Q: What does r²SCAN give for orthorhombic GeIrO4 in Cmmm, No. 65?
A: The bulk modulus is 267 GPa.

Task: estimate the r²SCAN result for cubic Cr4GeS8 in F-43m, No. 216.
Answer: free path beyond which half of the heat is carried at 300 K by the Boltzmann equation in r2SCAN 134.2 nm and share of the heat-carrying phonons' scattering that is by four-phonon collisions at 300 K by the Boltzmann equation in r2SCAN 2.4 %

Q: What does r²SCAN+rVV10 give for monoclinic Nb2AuSe6 in C2/m, No. 12?
A: The bulk modulus is 39 GPa.

Task: estimate the Boltzmann equation in r²SCAN result for monoclinic W2ThO8 in C2/c, No. 15.
Answer: share of the lattice thermal conductivity that is tunnelling between modes at 300 K by the Boltzmann equation in r2SCAN 35.69 %, ratio of the best direction's lattice thermal conductivity to the worst's at 300 K by the Boltzmann equation in r2SCAN 1.44, lattice thermal conductivity in its worst direction at 300 K by the Boltzmann equation in r2SCAN 0.83 W/(m K), mean width of the phonons, as a share of their frequency, at 300 K by the Boltzmann equation in r2SCAN 6.20 % and mean lattice thermal conductivity in r2SCAN at 300 K 1 W/(m K)